Simulation summary

- NpCo2 (space group No. 166): DFT (PBEsol) density 15.12 g/cc, average nearest-neighbor distance ⟨d_NN⟩ 2.521 Å, length of lattice vector a 4.824 Å, unit-cell parameter c 11.61 Å, average of the 6 shortest interatomic distances from the Co site 2.398 Å
- PbSbAsO6 (space group No. 149): DFT (r2SCAN) density 6.718 g/cc, average nearest-neighbor distance ⟨d_NN⟩ 1.947 Å, length of lattice vector a 5.114 Å, unit-cell parameter c 5.456 Å, average of the 6 shortest interatomic distances from the Pb site 2.562 Å
- AlTi (space group C2/m): DFT (r2SCAN) density 3.450 g/cc, average nearest-neighbor distance ⟨d_NN⟩ 2.697 Å, length of lattice vector a 12.55 Å, cell parameter along the b axis 4.544 Å, unit-cell parameter c 7.406 Å, β angle of the conventional unit cell 121.5 degrees [lab value: AlTi (P4/mmm): density = 3.91 g/cm³]
- BeCd6Se7 (space group No. 146): DFT (r2SCAN) density 5.469 g/cc, average nearest-neighbor distance ⟨d_NN⟩ 2.509 Å, length of lattice vector a 11.19 Å, unit-cell parameter c 10.39 Å, d_avg (Se site to first-shell neighbours) 2.551 Å
- Mg2LuSbO6 (space group No. 146): DFT (r2SCAN) density 6.391 g/cc, average nearest-neighbor distance ⟨d_NN⟩ 2.021 Å, length of lattice vector a 5.278 Å, unit-cell parameter c 14.26 Å, average of the 6 shortest interatomic distances from the Lu site 2.226 Å
- HfPd2NiGe2 (space group No. 115): DFT (r2SCAN) density 10.23 g/cc, average nearest-neighbor distance ⟨d_NN⟩ 2.602 Å, length of lattice vector a 3.815 Å, unit-cell parameter c 6.634 Å, average of the 12 shortest interatomic distances from the Hf site 2.761 Å
- Nb2CoCu (space group No. 139): DFT (r2SCAN) density 8.885 g/cc, average nearest-neighbor distance ⟨d_NN⟩ 2.572 Å, length of lattice vector a 3.821 Å, unit-cell parameter c 15.78 Å, d_avg (Nb site to first-shell neighbours) 2.783 Å
- TaWNb2Si4Sb4 (space group No. 107): DFT (r2SCAN) density 8.830 g/cc, average nearest-neighbor distance ⟨d_NN⟩ 2.688 Å, length of lattice vector a 5.167 Å, unit-cell parameter c 16.20 Å, average of the 9 shortest interatomic distances from the Sb site 3.030 Å
- MgHfPtZn (space group No. 111): DFT (r2SCAN) density 11.32 g/cc, average nearest-neighbor distance ⟨d_NN⟩ 2.792 Å, length of lattice vector a 6.486 Å, unit-cell parameter c 6.461 Å
- Ru7Co (space group Fm-3m), -1.6% biaxial strain in the (001) plane: DFT (r2SCAN) density 12.30 g/cc, average nearest-neighbor distance ⟨d_NN⟩ 2.608 Å, minimum first-shell distance around Ru 2.608 Å, longest center-to-vertex distance in the Ru coordination polyhedron 2.649 Å, ε_⊥ (normal to the (001) plane) 1.451 %
- Ca2GaTe4 (space group No. 11): DFT (r2SCAN) density 5.000 g/cc, average nearest-neighbor distance ⟨d_NN⟩ 2.787 Å, length of lattice vector a 7.817 Å, cell parameter along the b axis 6.555 Å, unit-cell parameter c 8.929 Å, β angle of the conventional unit cell 106.5 degrees
- CsSrH3 (space group No. 221), under uniaxial strain of -1% in the [001] direction: DFT (PBEsol) density 3.377 g/cc, average nearest-neighbor distance ⟨d_NN⟩ 2.589 Å, minimum first-shell distance around Cs 3.381 Å, longest center-to-vertex distance in the Cs coordination polyhedron 3.400 Å, mean lateral strain ε_lat 0.134 %